Computed values

compound; space group; case; method; remark; energy relative to the unstrained cell [meV/atom]
ordered W0.5Mo0.5; Cmmm; +1.5% axial strain in the [001] direction; GGA-PBE; doubtful; 3.354